DFT results

At the SevenNet-0 (machine-learned potential) level, Al3 Co3 Cu1 (R3m) shows a B_0 of 151 GPa.
At the DFT (PBEsol) level, Ga1 Mn2 Rh1 (F-43m) (remark: not the ground state) shows a unit-cell parameter a of 5.955 Å.